Calculated properties

mBEEF predicts that the (100) surface of SrPdAl3 (I4mm) (13.0 Å film) (remark: doubtful) has a DOS near EF (about ±0.2 eV) of 0.474 states/eV per atom. r2SCAN+SOC gives Sr2Pt2InSn3 (010) (Cm, No. 8) (11.1 Å film) a DOS near EF (about ±0.2 eV) of 0.414 states/eV per atom. HSE06 hybrid DFT predicts that the (101) surface of NbRu3Ge2 (P4/mmm) (8.6 Å film) has a DOS near EF (about ±0.2 eV) of 0.368 states/eV per atom. DFT (PBEsol) gives a (010)-cut slab of ScZrZn2 (about 14 Å thick ({110} on the underlying cubic axes)) a DOS near EF (about ±0.2 eV) of 0.914 states/eV per atom. HSEsol predicts that Pd2AgCuIn (R3m, No. 160) has a DOS near EF (about ±0.2 eV) of 0.309 states/eV per atom. HSE06 hybrid DFT gives Ti3V (Cmcm, No. 63) a DOS near EF (about ±0.2 eV) of 0.685 states/eV per atom. SOGGA predicts that PdCu2Sn2 (P-6m2, No. 187) has a DOS near EF (about ±0.2 eV) of 0.287 states/eV per atom. r2SCAN meta-GGA gives the (100) surface of VCr2Mn (I4/mmm) (6.0 Å film) (remark: doubtful) a DOS near EF (about ±0.2 eV) of 0.727 states/eV per atom, a near-EF spin polarization of -17.60 % and a maximum local spin moment of 2.914 μB.